First-principles data

compound & space group & method & remark & ΔE_mix vs. P3m1 MgZn₇O₈ and P3m1 MgZn₇S₈ [meV per atom] \\
\hline
MgZn7S4O4 & Cm & r2SCAN+D4 & doubtful: it includes the strain energy of another functional's geometry & 72.91 \\